First-principles data

CaWO4 (I41/a), +1.5% uniaxial strain along [001]
functional: GLLB-SC
calculated band gap: 6.71 eV

monoclinic Ru5Ge (P2/m), -1% strain applied along the [010] axis
functional: HSE06
calculated band gap: 0.00 eV